Simulation summary

Q: What does r2SCAN give for nitrogen on the oxygen site in hexagonal La₂O₃ (total spin moment of 1 μB in the +2 charge state and 0 μB in the +1 charge state) (remark: one charge is never the lowest (negative U); such values missed their lab check)?
A: The relaxation energy (charge +2, from the geometry of charge +1) is 1.17 eV, the Huang Rhys factor (charge +2, from the geometry of charge +1) is 38, the effective phonon energy (charge +2, along the +2/+1 configuration coordinate) is 26 meV, the relaxation energy (charge +1, from the geometry of charge +2) is 1.16 eV, the Huang Rhys factor (charge +1, from the geometry of charge +2) is 41 and the effective phonon energy (charge +1, along the +2/+1 configuration coordinate) is 24 meV.

Task: estimate the r2SCAN on HSE06 geometries result for the boron–scandium complex (B_Al–Sc_Al) in wurtzite AlN (charge -1, spin 1/2, about C1 symmetry, nucleus: N with 4 Al at 1.88 to 1.93 Å, 3.54 Å from the atom with the most spin).
Answer: quadrupole coupling eQVzz/h of ¹⁴N 0.31 MHz and net spin on the atom (in its Voronoi cell) 0.059 electrons

Task: estimate the harmonic transition-state theory on RPBE//rev-vdW-DF2 result for HCOOH(ads) → HCO(ads) + OH(ads) on I-covered Mo(110), initial I coverage 5.3 atoms nm⁻² (slab area 1.12 × 10⁻¹⁴ cm² per cell) (remark: the layer rearranges into a higher form than its reference, and a lower one may exist; any barrier to entering the layer is left out).
Answer: log10 of the reaction probability per collision from the gas (300 °C, if the layer doesn't block it) -11.5

Task: estimate the LAK on r2SCAN geometries result for a Zn atom (bonded to 4 O; 3.13 Å from the defect) at an O vacancy (charge +2; the missing O was bonded to 2 Ga and 2 Zn; nearest metals Zn at 2.1 Å, Ga at 2.2 Å, Ga at 2.5 Å, Zn at 2.6 Å and Zn at 3.1 Å) in a-Ga-Zn-O (cation ratio Ga:Zn = 1:2) (remark: such values missed their lab check; a learned potential made the glass; includes a lasting rearrangement of the glass).
Answer: quadrupole coupling C_Q of ⁶⁷Zn 23.9 MHz